{"compound": "MgPtAu₂O₄", "space_group": "P2/m, #10", "method": "r2SCAN shifted to the HSE06 gap", "computed onset above band gap [eV]": 0.74, "onset of direct absorption at 10 per μm [eV]": 1.64, "direct absorption at 589 nm [per μm]": 18, "efficiency of an ideal solar cell 0.5 μm thick by direct absorption [%]": 12.2}
{"compound": "IrF₄", "space_group": "Cmce, #64", "method": "r2SCAN+rVV10 shifted to the HSE06 gap", "computed onset above band gap [eV]": 0.11, "onset of direct absorption at 10 per μm [eV]": 1.97, "direct absorption at 589 nm [per μm]": 26, "efficiency of an ideal solar cell 0.5 μm thick by direct absorption [%]": 23.4}
{"compound": "RuBi4Br2", "space_group": "C2/m", "method": "r2SCAN+rVV10 shifted to the HSE06 gap", "computed onset above band gap [eV]": 0.39, "onset of direct absorption at 10 per μm [eV]": 1.78, "direct absorption at 589 nm [per μm]": 21, "efficiency of an ideal solar cell 0.5 μm thick by direct absorption [%]": 22.4}
{"compound": "KNa₄GeAs₃", "space_group": "Pnma, #62", "method": "r2SCAN+rVV10 shifted to the HSE06 gap", "computed onset above band gap [eV]": 0.59, "onset of direct absorption at 10 per μm [eV]": 1.98, "direct absorption at 589 nm [per μm]": 13, "efficiency of an ideal solar cell 0.5 μm thick by direct absorption [%]": 18.3}
{"compound": "BaSrMnTe₃", "space_group": "Pnma, #62", "method": "r2SCAN+rVV10 shifted to the HSE06 gap", "computed onset above band gap [eV]": 0.34, "onset of direct absorption at 10 per μm [eV]": 2.94, "direct absorption at 589 nm [per μm]": 0.00, "efficiency of an ideal solar cell 0.5 μm thick by direct absorption [%]": 11.9}
{"compound": "Ba₂Ti₂F₁₁", "space_group": "P3₂21, #154", "method": "r2SCAN+U shifted to the HSE06 gap", "computed onset above band gap [eV]": 0.00, "onset of direct absorption at 10 per μm [eV]": 0.50, "direct absorption at 589 nm [per μm]": 0.00}
{"compound": "Cu₂ZnSiTeS₃", "space_group": "Cm, #8", "method": "r2SCAN shifted to the HSE06 gap", "computed onset above band gap [eV]": 0.30, "onset of direct absorption at 10 per μm [eV]": 3.15, "direct absorption at 589 nm [per μm]": 0.73, "efficiency of an ideal solar cell 0.5 μm thick by direct absorption [%]": 17.4}
{"compound": "NaLiVBr6", "space_group": "C2", "method": "r2SCAN+U+rVV10 shifted to the HSE06 gap", "computed onset above band gap [eV]": 0.16, "onset of direct absorption at 10 per μm [eV]": 1.84, "direct absorption at 589 nm [per μm]": 18, "efficiency of an ideal solar cell 0.5 μm thick by direct absorption [%]": 27.5}